{"formula": "Ag3Cs2TeBr3", "sg": "P21, #4", "case": "temperature: 800", "xc": "PET-MAD corrected by r2SCAN+rVV10, by heating in classical dynamics", "first structural phase transition temperature (change in average-structure symmetry, MD with a DFT-corrected MLIP) [K]": 325}